Calculated properties

Compound & Symmetry & Method & Result \\
\hline
KAg₂NbBr₈ & P-1 & r2SCAN+SOC & valence spin splitting 0.00 meV; valence spin splitting coefficient α 0.00 eV Å; conduction spin splitting 0.00 meV; conduction spin splitting coefficient α 0.00 eV Å \\
C₁₆H₁₆BrNO₄ & Cc & r2SCAN+SOC & valence spin splitting 6 meV; conduction spin splitting 0.00 meV \\
CaCuN & P4₂/mmc & r2SCAN+SOC & valence spin splitting 0.00 meV; valence spin splitting coefficient α 0.00 eV Å; conduction spin splitting 0.00 meV; conduction spin splitting coefficient α 0.00 eV Å \\
Mg₂TiO₄ (magnesium orthotitanate) & C2 & r2SCAN+SOC & valence spin splitting 12 meV; conduction spin splitting 0.00 meV \\